Computed values

BiAsS3 [Pna21], V_S^{0} by DFT (r2SCAN) -> M_tot(with vacancy) − M_tot(pristine) 0.00 μB
Hg4CdSe5 [I-4m2] by DFT (PBEsol) -> V/N 28.7 A^3/atom
HgGaSbTe [Pmn21] by QSGW -> smallest direct gap from quasiparticle self-consistent GW 0.52 eV
(11-20) Ti2TaMo2 surface [R-3m] by DFT (r2SCAN) (remark: on (11−20), O next to Ti, H to Ta and Ti) -> H2O dissociation barrier relative to the adsorbed molecule at the r2SCAN level 0.07 eV, E_TS for H2O dissociation in r2SCAN -0.739 eV